{"compound": "InGaZnO4 in the amorphous phase", "system": "O atom (bonded to 2 In and 1 Ga; 3.02 Å from the defect) at interstitial H (charge -1; as a hydroxyl; nearest metals Ga at 2.4 Å, Ga at 2.4 Å, Zn at 2.6 Å, Zn at 3.1 Å and Zn at 3.1 Å)", "method": "HSE06 on r²SCAN geometries", "remark": "such values missed their lab check; a learned potential made the glass; metals trap two of the electrons, and in HSE06 such forms are almost never as stable as charge +1; includes a lasting rearrangement of the glass", "¹⁷O C_Q [MHz]": 5.57}